{"compound": "Ge₃S₈Si", "space_group": "C2", "method": "PBE", "cell volume per atom [A^3/atom]": 24.7}
{"compound": "MgNi2O4", "space_group": "I41/a", "method": "PBEsol", "magnetic moment per atom [μ_B/atom]": 0.29}
{"compound": "AlN₅Sc₃Y", "space_group": "Cm", "method": "SevenNet-0 (machine-learned potential)", "cell volume per atom [A^3/atom]": 11.5}
{"compound": "In₃O₆Sc", "space_group": "Pc", "method": "MACE-MPA-0 (machine-learned potential)", "formation enthalpy [eV atom⁻¹]": -2.17}
{"compound": "HfO₂ (hafnium dioxide)", "space_group": "Pca2₁", "system": "zirconium replacing hafnium, 12.5% Zr", "method": "PBE", "computed width of the largest electronic gap close to E_F [eV]": 4.237, "computed HOMO-LUMO energy gap ΔE_HL [eV]": 4.237, "expt.": "undoped HfO2 (amorphous): band gap 5.7 eV (electron energy loss spectroscopy)"}
{"compound": "GeO₄Si", "space_group": "I4₁md", "system": "(110)-oriented surface, 4.3 Å film", "method": "PBEsol", "conduction band minimum below the vacuum level [eV]": 5.47}
{"compound": "Co₂Ni", "space_group": "P3̄m1", "system": "(0001)-oriented surface, 12.0 Å film", "method": "LDA", "remark": "doubtful: it includes the strain energy of another functional's geometry", "surface energy [J/m²]": 2.96}
{"compound": "PbSnSTe", "space_group": "R3m", "method": "PBE", "cell volume per atom [A^3/atom]": 30.0}
{"compound": "TaNbN2", "space_group": "P-6m2", "method": "vdW-DF-cx", "DOS within ~0.4 eV of E_F [states/eV per atom]": 0.088}
{"compound": "Sc2AlInN4", "space_group": "Pmm2", "method": "MACE-MPA-0+D3(BJ) (machine-learned potential)", "maximum phonon frequency at Γ (simulation cell) [1/cm]": 644.8}
{"compound": "CuPt-ordered In2PAs", "space_group": "R3m", "system": "(11-20) surface, 8.4 Å film", "method": "HSE06", "computed band gap E_g [eV]": 1.78}
{"compound": "Hf₂Se₆V", "space_group": "C2/m", "system": "2D form, 1 layer", "method": "PBE+D3(BJ)", "DOS within ~0.2 eV of E_F [states/eV per atom]": 0.500, "DOS spin polarization near E_F [%]": 81.44, "max. atomic spin moment m_s [μ_B]": 1.232}
{"compound": "Ti2Te2P", "space_group": "R-3m", "system": "sheet, 3 layers", "method": "optB88-vdW", "DOS within ~0.2 eV of E_F [states/eV per atom]": 0.464}
{"compound": "C₂SiW", "space_group": "P3m1", "system": "(112̄0)-oriented surface, 6.2 Å film", "method": "PET-OMat-S (machine-learned potential)", "surface energy [J/m²]": 1.85}
{"compound": "GeSi₃", "space_group": "P2/m", "system": "(100)-oriented surface, 6.4 Å film, hydrogen-capped", "method": "HSE06@PBE", "computed E_g^dir [eV]": 2.083}
{"compound": "CoGeNiSi", "space_group": "P2₁", "system": "(100)-oriented surface, 9.2 Å film", "method": "PBEsol", "DOS within ~0.2 eV of E_F [states/eV per atom]": 0.630}
{"compound": "In4PN3", "space_group": "P-43m", "method": "PET-OMAD-S (machine-learned potential)", "cell volume per atom [A^3/atom]": 17.7}
{"compound": "Bi₄S₅Te", "space_group": "C2/m", "method": "PBE+D3(BJ)", "CBM effective mass [m₀]": 0.19}
{"compound": "Ga₃InSe₄", "system": "mercury replacing indium in a sheet, 1 in 4", "method": "PET-OMat-S (machine-learned potential)", "substitutional energy [eV]": 0.95}
{"compound": "SnGeO4", "space_group": "P-421m", "system": "(100) surface, 4.7 Å film", "method": "PBE", "average nearest-neighbor distance [Å]": 1.826, "film thickness t from the outermost nuclear positions [Å]": 4.500, "shortest interatomic distance [Å]": 1.769}
{"compound": "VSe (vanadium(II) selenide)", "system": "(112̄0)-oriented film, about 7 Å thick", "method": "r²SCAN", "remark": "not the ground state", "magnetic moment per atom [μ_B/atom]": 1.36}
{"compound": "Al₂AsInSb₂", "space_group": "Cm", "method": "r²SCAN", "computed E_g^dir [eV]": 0.973}
{"compound": "CNNbTa", "space_group": "P3m1", "system": "oxygen replacing nitrogen, under -0.5% of biaxial strain in the (0001) plane, 25% O", "method": "PBE", "length of lattice vector a [Å]": 3.020, "c lattice constant [Å]": 5.556, "mean dopant–neighbour distance over the 6 closest atoms [Å]": 2.283, "per-atom volume change ΔV/V_0 [%]": 0.789}
{"compound": "ferroelectric LiTaO3", "space_group": "R3c", "system": "(11-20) surface, 5.1 Å film", "method": "HSE06@PBE", "ionization energy [eV]": 7.52}
{"compound": "BiSbSe₃", "system": "neutral selenium monovacancy (next to 3 Bi and 3 Sb) in a sheet, 35-atom cell", "method": "r²SCAN", "remark": "doubtful", "conduction band minimum below the vacuum level [eV]": 4.69}
{"compound": "CsCl-type ruthenium monoaluminide", "system": "neutral aluminum antisite on the ruthenium site, 32-atom cell, Al-rich", "method": "PBE", "formation energy [eV]": -1.12}
{"compound": "AsBiMg₃", "space_group": "Pm", "method": "PBEsol", "remark": "doubtful: this method may have relaxed the cell to another structure than the given one", "computed band gap E_g [eV]": 0.00}
{"compound": "CoCu₄", "space_group": "C2/m", "system": "(100)-oriented surface, 11.0 Å film", "method": "WC", "magnetic moment per atom [μ_B/atom]": 0.31}
{"compound": "scheelite lanthanum orthoniobate", "system": "(001)-oriented surface, 8.8 Å film", "method": "r²SCAN", "ionization energy [eV]": 7.14}
{"compound": "Al₃B₅N₈", "space_group": "Cm", "system": "sulfur replacing nitrogen (site 4 of 6), 1 in 16", "method": "optB86b-vdW", "net μ_spin per cell [μ_B]": 0.997, "max. atomic spin moment m_s [μ_B]": 0.210}
{"compound": "ClCsITl", "space_group": "P4mm", "system": "(110)-oriented surface, 7.0 Å film", "method": "PET-MAD-S 1.6 (machine-learned potential)", "surface energy [J/m²]": 0.09}
{"compound": "Pt₂S₂SeTe", "space_group": "P3m1", "system": "bromine replacing sulfur (site 2 of 2), 1 in 8", "method": "PBE", "DOS within ~0.4 eV of E_F [states/eV per atom]": 0.336}